Computed values

Crystal; Space group; Theory; Volume per atom [A^3/atom]
tetragonal Ga2CuLiTe4; I-42m, #121; r²SCAN; 28